DFT results

Calculations on GeCl4 adsorbed on bare Ge(100), with buckled dimers (p(2×2)) (coverage 0.78 per nm², intact) with r²SCAN+rVV10 (remark: at best metastable, as a reacted form is lower in r2SCAN+rVV10) yield a closest nonbonded contact between adsorbate Cl and surface Ge of 3.12 Å and a largest-magnitude change in Ge-Cl bond length on adsorption (signed) of 0.023 Å.